DFT results

When a (100) slab of NbTaAsP [#44] (10.0 Å film) is calculated with GGA-PBE, the theoretical band gap is 0.00 eV. When Si5GeN8 [I-4] is calculated with HSE06@PBE, the theoretical band gap is 5.16 eV.